First-principles data

an indium dangling bond with two P neighbours and one O neighbour plus an added Cl atom, near an Al2O3/InP(001) (In-terminated) interface (0.4 Å into the InP from interface 1, the upper cation-terminated (001) face of InP against Al2O3) was studied in HSE06 (remark: one site in one model; the passivant also bonds to other atoms), where its total spin magnetization in charge state 0 equals 0.00 μB, its shortest bond length of the Cl atom, to In, charge state 0 equals 2.557 Å and its IAO partial charge on Cl (charge state 0) equals -0.28 e.

Within RPBE on r²SCAN geometries, lanthanum diffusion via vacancies in dititanium nitride (P42/mnm) (on Ti's site, paired with a vacancy of Ti) (remark: the same calculation in r2SCAN missed its lab check) is found to have an E_a for diffusion at constant c_v of 1.61 eV.